Computed values

1. Mo impurity at the (11-24) symmetric tilt boundary with [1-100] tilt axis in hexagonal close-packed Ru, preferred segregation site, areal solute density 1/0.65 nm⁻²: r2SCAN meta-GGA minimum Mo-Ru distance from the solute 2.61 angstrom, QTAIM charge of the Mo solute 0.85 e, m_Hirshfeld of the Mo solute 0.00 μ_B, V_Voronoi of the Mo solute 15.0 Å3
2. a-SiO2 (4.1 OH/nm²), reaction O-H* + RuCpEt(CO)2 → O-Ru(C5H5)(CO)2* + C2H6 (RuCpEt(CO)2 = dicarbonyl(cyclopentadienyl)(ethyl)ruthenium) at a full inhibitor layer of (dimethylamino)trimethylsilane (bound by SiMe3(NMe2) + H* → SiC3H9* + C2H7N; 2.8 per nm²), supercell area of 1.45 nm²: ωB97M-V//r2SCAN+rVV10 (remark: not checked against measurements; from a constrained structure, not a true saddle; one patch of a glass that a learned potential made; the slab has a lower form) transition-state level, with the zero of energy at the separated reactants 2.95 eV, reaction barrier from the adsorbed state 3.66 eV, ΔETS, inhibited minus uninhibited surface, each at its best site 2.89 eV